amorphous-phase SiO2, one CH4 molecule, at one supercell's bottleneck, ringed by 7 Si and 7 O atoms and centred 2.02 Å from the nearest atom of the empty host, with a closest H–O contact of 1.96 Å by r2SCAN+rVV10 (remark: not checked against measurements; a learned potential made the glass) → activation energy of permeability (peak of the lowest-barrier path across the glass, gas-phase reference) 1.43 eV, energy barrier for diffusion along the easiest path through the glass (highest point minus lowest-energy site) 1.72 eV, ZPE correction to the activation energy of permeation 0.14 eV
F_O in low-density a-InGaZnO4 (5.24 g/cm³), O site, originally CN = 3 with r(O–Ga) = 1.82, 1.89 Å and r(O–Zn) = 2.03 Å, EC − EF = 0, w.r.t. ½F2 and ½O2 by HSE06 (relaxed in HSE06) (remark: a learned potential made the glass; not checked against measurements; one site in one model) → defect formation energy, q = +1 -0.62 eV
bare Mo(110) slab, inhibitor layer of pentanenitrile (bound by BuCN → C5H8N* + ½ H2), A = 1.54 nm² per cell by optB88-vdW//r2SCAN+rVV10 (remark: r2SCAN+rVV10 missed its lab check on layers' densities and losses) → number of molecules per unit area at saturation (until sites run out or further molecules gain over 2.0 eV less than the first) 2.6 molecules per nm²
bare Ru(0001) slab, reaction Hf(NMe2)4 → Hf(NMe2)3* + NMe2* (Hf(NMe2)4 = tetrakis(dimethylamido)hafnium) at a full inhibitor layer of CF3COOH (bound by CF3COOH → C2O2F3* + ½ H2; 6.3 per nm²), at a gas pressure of 10 Pa, in a 1.57 nm² simulation cell by transition-state theory on rev-vdW-DF2//r2SCAN+rVV10 (remark: not checked against measurements; from a constrained structure, not a true saddle; its electronic state is in doubt; the adsorbed precursor is ionized, so this holds only at about one per cell; the final products' energy is unknown; the inhibitors move aside, over an unknown barrier; with estimated vibrations) → log10(r_net / s⁻¹) per site at 150 °C, competing reactions neglected -75.7, log10(r_net / s⁻¹) per site at 250 °C, competing reactions neglected -62.5, log10(r_net / s⁻¹) per site at 350 °C, competing reactions neglected -53.5